Calculated properties

- CsLi3Gd2Te5 (space group Cmcm): PBE+U ΔE_f -1.5 eV per atom